With DFT (PBEsol), we obtain for cubic HgAlSc<sub>2</sub> (Fm-3m, No. 225) (on the lattice of Sc2AlIn) a calculated electronic band gap of 0.00 eV.
With DFT (r2SCAN), we obtain for orthorhombic MoMg<sub>3</sub>As<sub>4</sub> (Pmn2<sub>1</sub>, No. 31) a hole effective mass (harmonic mean over directions) of 0.657 m_0.